Calculated properties

r2SCAN+rVV10 shifted to the HSE06 gap gives PtBa5As2O (space group #36) a refractive index at long wavelengths of 3.03, an electronic permittivity of 9.15, a refractive index at 589 nm of 3.45, a birefringence at long wavelengths of 0.323, a birefringence at 589 nm of 0.250 and an onset of direct absorption at 1 per μm of 1.29 eV.
r2SCAN+rVV10 predicts that the lanthanum gallium selenide La2Ga2Se (space group #166) has a volume of 25.6 Å³/atom.